Task: estimate the RPBE result for the Zn_Mo substitutional defect at the (112) symmetric [1-10]-tilt grain boundary in C11b MoSi2 (1 solute atom per 0.82 nm²) (remark: not checked against measurements).
Answer: minimum segregation energy over all sites, relative to a substitutional site in bulk MoSi2 (negative if bound) -1.03 eV

Task: estimate the B3LYP-D4/C-PCM result for the first intermediate in the aqueous cleavage of the Si-O bond of Si(CH3)(OH)2-OSiH3 (a cluster model of a low-k organosilicate) by HF with acetic acid (3 further explicit waters, etchant at 1 mol/L, its parts already together, associative path; at this point: adduct).
Answer: distance between the central Si and the leaving O 1.753 Å, new-bond length d(Si–F) 1.883 Å and angle between the newly bound group and the leaving group at the reaction center 175 °